Calculated properties

At the PBEsol level, CsBC (No. 187) shows a formation enthalpy of 0.67 eV/atom.
At the r²SCAN level, WNb3Ta2C4 (No. 6) shows a formation enthalpy of -0.59 eV/atom.
According to r²SCAN, Nb2Sc2O7 (No. 12) has a formation enthalpy of -3.17 eV/atom.
According to r²SCAN+rVV10, BaLi2Se2 (No. 164) has a formation enthalpy of -1.79 eV/atom.
According to PBEsol, GaMgNi (No. 38) has a formation enthalpy of -0.25 eV/atom.
According to r²SCAN, Zn2KRbSb2 (No. 164) has a formation enthalpy of -0.51 eV/atom.
At the HSE06 level, Mo6AlGe (Pm-3) (remark: doubtful: it includes the strain energy of another functional's geometry) shows a formation enthalpy of -0.22 eV/atom.
At the r²SCAN+SOC level, Hf3Ba3Sb2P4 (No. 2) (remark: doubtful: it includes the strain energy of another functional's geometry) shows a formation enthalpy of -1.16 eV/atom.
According to r²SCAN, Co4NiTa (No. 216) (remark: doubtful) has a formation enthalpy of -0.05 eV/atom.
According to revTPSS, Ti3ZrC2S2 (No. 156) has a formation enthalpy of -1.40 eV/atom.
According to LDA, Ag3AsS4 (I-42m) has a formation enthalpy of -0.13 eV/atom.
At the PET-MAD-S 1.6 (machine-learned potential) level, Mo5Ta (No. 123) shows a formation enthalpy of -0.08 eV/atom.
According to r²SCAN, AuPt3Mg4Sb4 (No. 215) has a formation enthalpy of -0.74 eV/atom.
According to r²SCAN, Pb2TlKCl6 (No. 146) has a formation enthalpy of -1.52 eV/atom.
According to PBEsol, HfNa2SeO6 (No. 148) has a formation enthalpy of -1.88 eV/atom.
At the r²SCAN+rVV10 level, Al4Te2SeS (No. 160) shows a formation enthalpy of -0.63 eV/atom.
At the r²SCAN-L level, V2PdC (R3m) shows a formation enthalpy of -0.46 eV/atom.
At the mBEEF level, Ca2Pt3Rh (R-3m) shows a formation enthalpy of -0.93 eV/atom.
At the MS2 level, PdV3 (No. 65) (remark: doubtful: it includes the strain energy of another functional's geometry) shows a formation enthalpy of -0.13 eV/atom.
At the r²SCAN level, PbWO3 (Pm-3m) shows a formation enthalpy of -1.64 eV/atom.
At the PBEsol level, CaB2C2 (No. 58) shows a formation enthalpy of -0.24 eV/atom.
According to RPA@r²SCAN, TiZrZn2 (Fm-3m) has a formation enthalpy of -0.23 eV/atom.
At the AM05 level, IrMo (No. 123) shows a formation enthalpy of -0.31 eV/atom.
At the HSE06 level, Al6CuPdBa2 (No. 166) shows a formation enthalpy of -0.41 eV/atom.